DFT results

- polar orthorhombic (Pca21) Hf0.5Zr0.5O2 with Ca on 3.12% of the cation sites and compensating vacancies on 1.56% of the O sites, (111) film at -2% biaxial strain, one quasi-random Zr16Hf15CaO63 cell, single domain, axis 1 the long one and 3 along the polarization as counted from fluorite: r²SCAN (remark: not checked against measurements) C44 88 GPa, C55 86 GPa, C66 123 GPa
- Pca2₁ HfO2 with 6.25% Y on cation sites, compensated by vacancies on 1.56% of O sites, (001)-oriented film, ε = -3% (biaxial), one Hf30Y2O63 special quasirandom structure, monodomain, x1 along the long cell axis, x3 along P referenced to fluorite: r²SCAN+rVV10 (remark: not checked against measurements) C44 97 GPa, C55 101 GPa, C66 148 GPa
- polar orthorhombic (Pca21) ZrO2 with Sr on 3.12% of the cation sites and compensating vacancies on 1.56% of the O sites, (001) film at -1% biaxial strain, one quasi-random Zr31SrO63 cell, single domain, axis 1 the long one and 3 along the polarization as counted from fluorite: r²SCAN (remark: not checked against measurements) C44 85 GPa, C55 82 GPa, C66 118 GPa
- Hf0.5Zr0.5O2:(La,W) in the polar Pca2₁ phase, on 12.5% and 6.25% of cation sites respectively, stress-free, one Hf13Zr13La4W2O64 SQS, monodomain, 1 = long axis, 3 = polarization direction with fluorite as the nonpolar reference: LDA (remark: not checked against measurements) C44 67 GPa, C55 64 GPa, C66 98 GPa